| Crystal | Space group | Theory | Result |
|---|---|---|---|
| Li₂CdSiO₄ | I4̄2m | r2SCAN | largest coupling of a longitudinal thickness vibration 5.5 %; largest longitudinal piezoelectric strain coefficient 6.6 pC/N; largest longitudinal piezoelectric stress coefficient 0.85 C/m²; largest transverse coefficient e31,f of a clamped film 1.10 C/m²; largest longitudinal piezoelectric voltage coefficient 88.1 mV m/N; largest harvesting figure e31,f²/ε 16.4 GPa |
| CuScSe2 | P3m1 | r2SCAN | largest coupling of a longitudinal thickness vibration 0.9 %; largest longitudinal piezoelectric strain coefficient 5.5 pC/N; largest longitudinal piezoelectric stress coefficient 0.46 C/m²; largest transverse coefficient e31,f of a clamped film 0.38 C/m²; largest longitudinal piezoelectric voltage coefficient 29.2 mV m/N; largest harvesting figure e31,f²/ε 0.7 GPa |
| selenious anhydride | Pmc2₁ | r2SCAN | largest coupling of a longitudinal thickness vibration 25.9 %; largest longitudinal piezoelectric strain coefficient 43.3 pC/N; largest longitudinal piezoelectric stress coefficient 0.87 C/m²; largest transverse coefficient e31,f of a clamped film 0.60 C/m²; largest longitudinal piezoelectric voltage coefficient 430.3 mV m/N; largest harvesting figure e31,f²/ε 2.8 GPa |
| monolithium phosphate | Cc | r2SCAN | largest coupling of a longitudinal thickness vibration 1.9 %; largest longitudinal piezoelectric strain coefficient 6.0 pC/N; largest longitudinal piezoelectric stress coefficient 0.21 C/m²; largest transverse coefficient e31,f of a clamped film 0.31 C/m²; largest longitudinal piezoelectric voltage coefficient 136.0 mV m/N; largest harvesting figure e31,f²/ε 2.2 GPa |
| MgS₃ | Fdd2 | r2SCAN | largest coupling of a longitudinal thickness vibration 0.3 %; largest longitudinal piezoelectric strain coefficient 3.5 pC/N; largest longitudinal piezoelectric stress coefficient 0.13 C/m²; largest transverse coefficient e31,f of a clamped film 0.11 C/m²; largest longitudinal piezoelectric voltage coefficient 42.0 mV m/N; largest harvesting figure e31,f²/ε 0.1 GPa |
| NaBaPtH₅ | Imm2 | r2SCAN | largest coupling of a longitudinal thickness vibration 11.3 %; largest longitudinal piezoelectric stress coefficient 0.67 C/m²; largest transverse coefficient e31,f of a clamped film 0.91 C/m²; hydrostatic piezoelectric coefficient 5.6 pC/N; least principal strain coefficient in a field along the polar axis -17.1 pC/N |
| Rb₆HgS₄ | P6₃mc | r2SCAN+rVV10 | largest coupling of a longitudinal thickness vibration 7.7 %; largest longitudinal piezoelectric strain coefficient 29.1 pC/N; largest longitudinal piezoelectric stress coefficient 0.39 C/m²; largest transverse coefficient e31,f of a clamped film 0.40 C/m²; largest longitudinal piezoelectric voltage coefficient 350.1 mV m/N; largest harvesting figure e31,f²/ε 2.2 GPa |
| ordered K₀.₅Na₀.₅IO₃ | P2₁ | r2SCAN | largest coupling of a longitudinal thickness vibration 2.8 %; largest longitudinal piezoelectric stress coefficient 0.26 C/m²; largest transverse coefficient e31,f of a clamped film 0.42 C/m²; largest harvesting figure e31,f²/ε 1.8 GPa; hydrostatic piezoelectric coefficient 4.1 pC/N; least principal strain coefficient in a field along the polar axis -3.1 pC/N |
| NaSrCoH₆ | F4̄3m | r2SCAN | largest coupling of a longitudinal thickness vibration 1.0 %; largest longitudinal piezoelectric strain coefficient 4.4 pC/N; largest longitudinal piezoelectric stress coefficient 0.23 C/m²; largest transverse coefficient e31,f of a clamped film 0.22 C/m²; largest longitudinal piezoelectric voltage coefficient 61.0 mV m/N; largest harvesting figure e31,f²/ε 0.7 GPa |
| TlErP₂Se₆ | P2₁ | r2SCAN+rVV10 | largest coupling of a longitudinal thickness vibration 0.5 %; largest longitudinal piezoelectric strain coefficient 4.1 pC/N; largest longitudinal piezoelectric stress coefficient 0.17 C/m²; largest transverse coefficient e31,f of a clamped film 0.12 C/m²; largest longitudinal piezoelectric voltage coefficient 38.2 mV m/N; largest harvesting figure e31,f²/ε 0.1 GPa |
| NaAlSiS₄ | I4̄ | r2SCAN | largest coupling of a longitudinal thickness vibration 5.0 %; largest longitudinal piezoelectric strain coefficient 18.3 pC/N; largest longitudinal piezoelectric stress coefficient 0.43 C/m²; largest transverse coefficient e31,f of a clamped film 0.76 C/m²; largest longitudinal piezoelectric voltage coefficient 230.2 mV m/N; largest harvesting figure e31,f²/ε 7.6 GPa |
| rhombohedral lead(II) zirconate | R3c | r2SCAN | largest coupling of a longitudinal thickness vibration 38.3 %; largest longitudinal piezoelectric strain coefficient 57.4 pC/N; largest longitudinal piezoelectric stress coefficient 6.15 C/m²; largest transverse coefficient e31,f of a clamped film 3.11 C/m²; largest longitudinal piezoelectric voltage coefficient 69.0 mV m/N; largest harvesting figure e31,f²/ε 19.5 GPa |
| RbZn₂Cl₅ | P31m | r2SCAN+rVV10 | largest coupling of a longitudinal thickness vibration 11.6 %; largest longitudinal piezoelectric strain coefficient 17.1 pC/N; largest longitudinal piezoelectric stress coefficient 0.37 C/m²; largest transverse coefficient e31,f of a clamped film 0.13 C/m²; largest longitudinal piezoelectric voltage coefficient 334.0 mV m/N; largest harvesting figure e31,f²/ε 0.2 GPa |
| potassium iodate | R3c | r2SCAN | largest coupling of a longitudinal thickness vibration 47.1 %; largest longitudinal piezoelectric strain coefficient 73.6 pC/N; largest longitudinal piezoelectric stress coefficient 1.36 C/m²; largest transverse coefficient e31,f of a clamped film 0.58 C/m²; largest longitudinal piezoelectric voltage coefficient 436.2 mV m/N; largest harvesting figure e31,f²/ε 2.2 GPa |
| cadmium(II) iodate | P2₁ | r2SCAN | largest coupling of a longitudinal thickness vibration 38.9 %; largest longitudinal piezoelectric strain coefficient 72.0 pC/N; largest longitudinal piezoelectric stress coefficient 1.08 C/m²; largest transverse coefficient e31,f of a clamped film 0.56 C/m²; largest longitudinal piezoelectric voltage coefficient 697.7 mV m/N; hydrostatic piezoelectric coefficient 51.4 pC/N |